We ran r2SCAN meta-GGA on L12 Pt3Cu (Pm-3m) and found that its density of states at the Fermi level is 0.79 per eV per atom. When CeAg2Ge2 (I4/mmm) is calculated with r2SCAN meta-GGA, the density of states at the Fermi level is 0.28 per eV per atom. When Ni9GaSi2 (P4/mmm) is calculated with r2SCAN meta-GGA, the density of states at the Fermi level is 0.61 per eV per atom. We ran r2SCAN meta-GGA on MnFe2Ru intermetallic (I4/mmm) and found that its density of states at the Fermi level is 0.84 per eV per atom. We ran r2SCAN meta-GGA on Y3Ni6Si2 (Im-3m) and found that its density of states at the Fermi level is 0.28 per eV per atom. When LaNi5Sn intermetallic (P63/mmc) is calculated with r2SCAN meta-GGA, the density of states at the Fermi level is 0.69 per eV per atom. We ran r2SCAN meta-GGA on Ca2Pd2Ga (C2/c) and found that its density of states at the Fermi level is 0.23 per eV per atom. When Sr2CaAg6 intermetallic (P6/mmm) is calculated with r2SCAN meta-GGA, the density of states at the Fermi level is 0.37 per eV per atom. We ran r2SCAN meta-GGA on Ta2WRh9 (P4/mmm) and found that its density of states at the Fermi level is 0.48 per eV per atom. When LaCo2SnN (Cmcm) is calculated with r2SCAN meta-GGA, the density of states at the Fermi level is 0.40 per eV per atom. When Pd6AuIn intermetallic (P-6m2) is calculated with r2SCAN meta-GGA, the density of states at the Fermi level is 1.08 per eV per atom. When ordered Ga0.4Al0.6 (R-3m) is calculated with r2SCAN meta-GGA, the density of states at the Fermi level is 0.40 per eV per atom.